Simulation summary

Calculations on Tc_Al in α-Al2O3 (charge-state-specific ground-state geometry) with DFT (r2SCAN) (remark: the supercell may bias an open shell's anisotropy; not checked against measurements) yield a lowest principal value of the elastic dipole (positive if it expands the crystal) (charge 0) of 11.2 eV, a middle principal value of the elastic dipole (positive if it expands the crystal) (charge 0) of 12.8 eV and a highest principal value of the elastic dipole (positive if it expands the crystal) (charge 0) of 13.5 eV.

Calculations on C on O's site next to Ta on Hf's site in monoclinic HfO2 (P21/c) (in its lowest form at each charge) with DFT (r2SCAN) (remark: the supercell may bias an open shell's anisotropy; not checked against measurements) yield a lowest principal value of the elastic dipole (positive if it expands the crystal) (charge +2, Fermi level at the valence band top) of -3.1 eV, a middle principal value of the elastic dipole (positive if it expands the crystal) (charge +2, Fermi level at the valence band top) of 1.8 eV and a highest principal value of the elastic dipole (positive if it expands the crystal) (charge +2, Fermi level at the valence band top) of 6.1 eV.